First-principles data

* Rb3Ta(O2)4 [No. 121], (213) slab: DFT-r2SCAN (remark: may be polar) surface energy 0.41 J/m²